Calculated properties

1. a free-standing (110) film of 6 cation layers cut from tetragonal (P42/nmc) ZrO2, indexed on a 3.6 × 3.6 × 5.2 Å cell, with 2 H2O taken up on each face per 26 Å² cell: one-shot HSE06 on r²SCAN+rVV10 orbitals and geometries (remark: not checked against measurements; sensitive to the arrangement of H; the k-mesh can miss a band edge) average bulk-based EA of the two surfaces 1.02 eV
2. freestanding HfO2 membrane with (101) faces and 4 cation layers, derived from the tetragonal P42/nmc polymorph, indices based on a 3.6 × 3.6 × 5.2 Å unit cell, bare surfaces: one-shot HSE06 on r²SCAN+rVV10 orbitals and geometries (remark: not checked against measurements; the k-mesh can miss a band edge) average bulk-based EA of the two surfaces 2.05 eV
3. freestanding (-101)-oriented monoclinic Hf0.5Zr0.5O2 (P21/c) thin film with a thickness of 8 cation layers, ordering: alternating Hf/Zr planes, biaxial strain: -1.5%, adsorbates: none: one-shot HSE06 on r²SCAN+rVV10 orbitals and geometries (remark: not checked against measurements; the k-mesh can miss a band edge) average bulk-based EA of the two surfaces 2.22 eV